Simulation summary

* Nb2CN (Pm): DFT (PBEsol) electronic DOS in a window of about ±0.4 eV centered on the Fermi energy 0.384 states/eV per atom
* Al5Ta3 (P4/mmm), V_Ta^{×} defect (site 1 of 3), 32-atom simulation cell, Ta-rich chemical potentials: r2SCAN meta-GGA defect formation enthalpy ΔH_f 2.25 eV
* 3R-WS2 (R3m): PET-MAD-S 1.6+D3(BJ) (machine-learned potential) formation enthalpy -1.01 eV per atom [measured: WS2 (hexagonal, P63/mmc): formation enthalpy -259.4 kJ/mol (298 K)]
* MnOF (Pnma), free-standing 2D crystal, 1L: PBE+U net magnetization 1.33 μB/atom
* AlGaO3 (Cm), V_Ga^{×} defect (6-fold site), supercell of 30 atoms: WC total spin magnetic moment of the cell 3 μ_B, maximum local spin moment 0.481 μ_B
* Fe2O3 (R-3c), (0001) surface, 8.9 Å film: DFT (PBE) (remark: doubtful) γ_surf 1.14 J/m2 [measured: Fe2O3 (haematite, R-3c): mean surface energy 1.357 J/m² (surface free energy in vacuo)]
* BiInSb4Se6Te3, free-standing 2D crystal: r2SCAN meta-GGA mean nearest-neighbour (NN) spacing 2.818 Å, vertical height h between the lowest and highest atoms 7.213 Å, unit cell dimension a 4.138 Å, b-axis length 21.52 Å, average distance d_avg from Bi to the 6 nearest atoms 3.050 Å, average distance d_avg from In to the 6 nearest atoms 2.922 Å
* Zn5MgS6 (Cm), V_S^{×} defect (site 4 of 6), supercell of 36 atoms: B3LYP calculated width of the largest electronic gap close to E_F 3.667 eV, calculated ε(lowest unoccupied) − ε(highest occupied) 3.667 eV
* rutile TiO2 (P42/mnm), (1 1 0) face, 9.7 Å thick: DFT (PBEsol) γ_surf 0.85 J/m2 [measured: TiO2 (rutile, P42/mnm): mean surface energy 2.2 J/m² (calorimetry)]
* GaZnPS (R3m), (11-20) face, 7.6 Å thick: r2SCAN meta-GGA ionization energy 5.99 eV
* t-HfO2: rVV10 calculated E_g 4.51 eV [measured: HfO2 (phase not stated): band gap 5.8 eV (approximate value)]
* CaCu5-type LaNi5 (P6/mmm): DFT (PBEsol) formation enthalpy -0.26 eV per atom [measured: formation enthalpy -159.1 kJ/mol (298 K, HCl solution calorimetry)]
* Sb2Se3 (Pnma), free-standing 2D crystal, number of layers: 2: HSE06+D3(BJ) calculated E_g 1.23 eV [measured: bulk Sb2Se3 (Pnma): band gap 1.2 eV (300 K)]
* rutile GeO2 (P42/mnm), (1 1 0) face, 15.7 Å thick: rigid-ion Morse (force field) γ_surf 1.92 J/m2
* Zn2SeTe (P3m1), neutral Zn vacancy (next to 3 Se and 1 Te), 36-atom cell, from the pure elements: MACE-MPA-0 (machine-learned potential) defect formation enthalpy ΔH_f 1.91 eV
* ordered Sn0.5Ge0.5O2 (Cmmm), V_Sn^{×} defect, supercell of 24 atoms: HSE06 hybrid DFT (remark: doubtful) calculated width of the largest electronic gap close to E_F 1.179 eV